Simulation summary

When the Mn-Ni-Pt compound MnNi4Pt4 [I4/mmm] is calculated with r2SCAN, the density of states at the Fermi level with spin-orbit coupling is 0.79 per eV per atom and the cohesive energy with SOC is 4.90 eV atom⁻¹.